Q: What does r²SCAN+rVV10 give for acetylacetone (enol) adsorbed on diamond(100)-(2×1), with one H on each dimer atom (adsorbed without dissociation, 0.99/nm²) (remark: not checked against measurements)?
A: The adsorption energy (negative if bound) is -0.51 eV.